Calculated properties

compound & case & theory & remark & result \\
\hline
amorphous In-Ga oxide (In:Ga = 1:2) & O atom (bonded to 1 In and 3 Ga; 2.56 Å from the defect) at an O vacancy holding one H (charge +1; as H on metal; the missing O was bonded to 2 In and 2 Ga; nearest metals Ga at 1.8 Å, Ga at 2.2 Å, In at 2.3 Å, In at 2.7 Å and Ga at 3.5 Å) & r2SCAN & such values missed their lab check; a learned potential made the glass; includes a lasting rearrangement of the glass & ¹⁷O quadrupolar coupling constant C_Q -2.69 MHz; EFG asymmetry parameter η 0.74 \\
amorphous In-Ga-O with In:Ga = 1:1 & O atom (bonded to 3 In at 2.04 to 2.08 Å), melt-quench model no. 2, without defects & r2SCAN & such values missed their lab check; a learned potential made the glass & ¹⁷O quadrupolar coupling constant C_Q 5.95 MHz; EFG asymmetry parameter η 0.87 \\
amorphous InGaZnO_x (In/Ga/Zn molar ratio 1/2/1) & O atom (bonded to 2 Ga and 1 Zn at 1.84 to 1.98 Å), melt-quench model no. 4, without defects & HSE06 on r2SCAN geometries & such values missed their lab check; a learned potential made the glass & ¹⁷O quadrupolar coupling constant C_Q 5.47 MHz \\
amorphous InGaZnO4 of low density (5.24 g/cm³) & O atom (bonded to 2 Ga and 2 Zn at 1.87 to 2.27 Å), defect-free, quenched sample 6 & HSE06 on r2SCAN geometries & such values missed their lab check; a learned potential made the glass & ¹⁷O quadrupolar coupling constant C_Q 4.67 MHz \\
amorphous InGaZnO_x (In/Ga/Zn molar ratio 2/2/1) & O atom (bonded to 1 In and 2 Ga; 2.98 Å from the defect) at interstitial H (charge -1; as a hydroxyl; nearest metals Zn at 2.3 Å, Ga at 2.4 Å, Ga at 2.4 Å, In at 2.8 Å and In at 2.9 Å) & HSE06 on r2SCAN geometries & such values missed their lab check; a learned potential made the glass; it may ionize in a larger cell; metals trap two of the electrons, and in HSE06 such forms are almost never as stable as charge +1 & ¹⁷O quadrupolar coupling constant C_Q 5.67 MHz \\
amorphous In-Zn-O with In:Zn = 1:3 & O atom (bonded to 4 Zn; 2.83 Å from the defect) at an O vacancy holding one H (charge -1; as H on metal; the missing O was bonded to 1 In and 3 Zn; nearest metals Zn at 1.5 Å, Zn at 1.8 Å, In at 2.0 Å, Zn at 2.5 Å and Zn at 3.1 Å) & HSE06 on r2SCAN geometries & such values missed their lab check; a learned potential made the glass; it may ionize in a larger cell; metals trap two of the electrons, and in HSE06 such forms are almost never as stable as charge +1 & ¹⁷O quadrupolar coupling constant C_Q -1.35 MHz \\
amorphous InGaZnO_x (In/Ga/Zn molar ratio 4/2/3) & O atom (bonded to 2 In and 1 Zn; 3.55 Å from the defect) at interstitial H (charge +1; as a hydroxyl; nearest metals Zn at 2.4 Å, Zn at 2.5 Å, Ga at 2.6 Å, In at 2.7 Å and In at 2.8 Å) & LAK on r2SCAN geometries & such values missed their lab check; a learned potential made the glass & ¹⁷O quadrupolar coupling constant C_Q -5.21 MHz \\
amorphous In-Ga-Zn oxide (In:Ga:Zn = 2:1:1) & O atom (bonded to 2 In and 2 Zn; 2.50 Å from the defect) at an O vacancy holding one H (charge +1; as H on metal; the missing O was bonded to 1 In, 1 Ga and 2 Zn; nearest metals In at 1.9 Å, Zn at 2.0 Å, Zn at 2.1 Å, Ga at 2.2 Å and Ga at 3.6 Å) & HSE06 on r2SCAN geometries & such values missed their lab check; a learned potential made the glass & ¹⁷O quadrupolar coupling constant C_Q 3.83 MHz \\
amorphous InGaZnO_x (In/Ga/Zn molar ratio 2/1/3) & O atom (bonded to 1 In, 1 Ga and 2 Zn; 3.66 Å from the defect) at an O vacancy holding two H (charge 0; as two H on metals; the missing O was bonded to 1 In, 1 Ga and 2 Zn; nearest metals Ga at 1.9 Å, Zn at 2.1 Å, Zn at 2.1 Å, In at 2.4 Å and Zn at 3.3 Å) & LAK on r2SCAN geometries & such values missed their lab check; a learned potential made the glass; the sign means little, as η is near 1 & ¹⁷O quadrupolar coupling constant C_Q -2.08 MHz \\
amorphous InGaZnO_x (In/Ga/Zn molar ratio 1/1/4) & O atom (bonded to 2 In and 1 Zn; to 2 In and 2 Zn without the defect; 3.54 Å from the defect) at interstitial H (charge -1; as a hydroxyl; nearest metals Ga at 2.5 Å, Zn at 2.7 Å, In at 2.8 Å, Ga at 3.4 Å and Zn at 3.6 Å) & HSE06 on r2SCAN geometries & such values missed their lab check; a learned potential made the glass; metals trap two of the electrons, and in HSE06 such forms are almost never as stable as charge +1; includes a lasting rearrangement of the glass; the sign means little, as η is near 1 & ¹⁷O quadrupolar coupling constant C_Q 4.16 MHz \\
amorphous InGaZnO_x (In/Ga/Zn molar ratio 3/1/2) & O atom (bonded to 2 In and 2 Zn; 3.40 Å from the defect) at an O vacancy (charge 0; the missing O was bonded to 2 In and 1 Ga; nearest metals In at 1.7 Å, In at 2.3 Å, Ga at 2.4 Å, Ga at 3.1 Å and Zn at 3.5 Å) & LAK on r2SCAN geometries & such values missed their lab check; a learned potential made the glass; it may ionize in a larger cell; the sign means little, as η is near 1 & ¹⁷O quadrupolar coupling constant C_Q -1.95 MHz \\
amorphous InGaZnO_x (In/Ga/Zn molar ratio 1/3/6) & O atom (bonded to 1 In and 2 Zn; 3.56 Å from the defect) at interstitial H (charge -1; as a hydroxyl; nearest metals Zn at 2.4 Å, Zn at 2.7 Å, In at 2.7 Å, In at 2.7 Å and In at 2.8 Å) & LAK on r2SCAN geometries & such values missed their lab check; a learned potential made the glass; metals trap two of the electrons, and in HSE06 such forms are almost never as stable as charge +1; includes a lasting rearrangement of the glass & ¹⁷O quadrupolar coupling constant C_Q 4.65 MHz \\
amorphous In-Ga-Zn oxide (In:Ga:Zn = 5:1:3) & O atom (bonded to 3 In and 1 Zn at 2.08 to 2.23 Å), defect-free, quenched sample 1 & r2SCAN & such values missed their lab check; a learned potential made the glass & ¹⁷O quadrupolar coupling constant C_Q -3.69 MHz; EFG asymmetry parameter η 0.37 \\
amorphous Ga-Zn-O with Ga:Zn = 1:5 & O atom (bonded to 1 Ga and 3 Zn; 3.85 Å from the defect) at an O vacancy (charge 0; the missing O was bonded to 1 Ga and 2 Zn; nearest metals Ga at 1.6 Å, Zn at 1.7 Å, Zn at 2.4 Å, Zn at 2.8 Å and Zn at 2.8 Å) & HSE06 on r2SCAN geometries & such values missed their lab check; a learned potential made the glass & ¹⁷O quadrupolar coupling constant C_Q -3.17 MHz \\
amorphous InGaZnO_x (In/Ga/Zn molar ratio 2/1/2) & O atom (bonded to 3 In and 1 Zn; to 3 In without the defect; 2.77 Å from the defect) at interstitial H (charge -1; as H on metal; nearest metals Zn at 1.8 Å, In at 1.9 Å, Zn at 2.4 Å, In at 3.3 Å and Zn at 3.4 Å) & HSE06 on r2SCAN geometries & such values missed their lab check; a learned potential made the glass; usually not the lowest form at this charge & ¹⁷O quadrupolar coupling constant C_Q -1.77 MHz \\
amorphous InGaZnO_x (In/Ga/Zn molar ratio 1/3/2) & O atom (bonded to 2 In and 1 Zn; to 2 In and 2 Zn without the defect; 3.47 Å from the defect) at interstitial H (charge -1; as a hydroxyl; nearest metals Ga at 2.4 Å, Zn at 2.5 Å, Zn at 2.5 Å, Zn at 2.7 Å and Ga at 2.7 Å) & HSE06 on r2SCAN geometries & such values missed their lab check; a learned potential made the glass; metals trap two of the electrons, and in HSE06 such forms are almost never as stable as charge +1; includes a lasting rearrangement of the glass & ¹⁷O quadrupolar coupling constant C_Q 4.21 MHz \\